Simulation summary

crystal, space group, theory, remark, energy of mixing from Ba3In4O9 and Sr3In4O9 in the R32 structure [meV/atom]
Ba2SrIn4O9, R32, AM05, doubtful: it includes the strain energy of another functional's geometry, 13.77